Calculated properties

TiTaN<sub>2</sub> (#141), O trapped at a vacancy of Ta; r2SCAN+rVV10 on rescaled r2SCAN geometries (remark: not checked against measurements; the real crystal is probably full of vacancies, unlike this ideal one; the lone vacancy reconstructs, with one Ti atom moved from its own site to a site of Ta); log10 of the vacancy concentration per host atom required to trap 50% of the O at 100 °C: -12.4; log10 of the vacancy concentration per host atom required to trap 50% of the O at 400 °C: -7.1; log10 of the vacancy concentration per host atom required to trap 50% of the O at 800 °C: -4.6
NbC (#225), O trapped at a vacancy of C; RPBE on rescaled r2SCAN geometries (remark: not checked against measurements); log10 of the vacancy concentration per host atom required to trap 50% of the O at 100 °C: -55.3; log10 of the vacancy concentration per host atom required to trap 50% of the O at 400 °C: -30.2; log10 of the vacancy concentration per host atom required to trap 50% of the O at 800 °C: -18.5
ZrN (#225), O trapped at a vacancy of Zr; DFT-r2SCAN (remark: not checked against measurements; a site further from the vacancy may bind it more); log10 of the vacancy concentration per host atom required to trap 50% of the O at 100 °C: -2.1; log10 of the vacancy concentration per host atom required to trap 50% of the O at 400 °C: -1.6; log10 of the vacancy concentration per host atom required to trap 50% of the O at 800 °C: -1.4